Within r²SCAN, Sc3IrCuNiAl3 (No. 189) is found to have a calculated electronic band gap of 0.00 eV.